## Mo (Im-3m), H adatom on the (110) surface, unreconstructed vicinal (5 4 -1) surface, steps along [1-11], terrace width 11.5 Å, one H atom per 8.1 Å of step length
DFT-PBEsol results
remark: not checked against measurements; the binding is too near zero to tell its sign
energy gain on moving from the preferred terrace site to the preferred step site (positive if more stable at the step): 0.03 eV
shift in step-edge energy per unit length for terrace-to-step transfer of hydrogen: -3 meV/Å
log10 of the step-to-terrace site occupancy ratio (most stable site of each, dilute Boltzmann estimate at 25 °C): 0.4
log10 of the step-to-terrace site occupancy ratio (most stable site of each, dilute Boltzmann estimate at 200 °C): 0.3
log10 of the step-to-terrace site occupancy ratio (most stable site of each, dilute Boltzmann estimate at 400 °C): 0.2

## Cu (Fm-3m), Ru solute atom at the (111) surface, close-packed, square-faceted A steps separated by 12.4 Å terraces on unreconstructed vicinal (557), one Ru for every 7.6 Å of step
RPBE on rescaled PBEsol geometries results
remark: not checked against measurements
energy gain on moving from the preferred terrace site to the preferred step site (positive if more stable at the step): 0.09 eV
shift in step-edge energy per unit length for terrace-to-step transfer of ruthenium: -11 meV/Å
log10 of the step-to-terrace site occupancy ratio (most stable site of each, dilute Boltzmann estimate at 25 °C): 1.5
log10 of the step-to-terrace site occupancy ratio (most stable site of each, dilute Boltzmann estimate at 200 °C): 0.9
log10 of the step-to-terrace site occupancy ratio (most stable site of each, dilute Boltzmann estimate at 400 °C): 0.7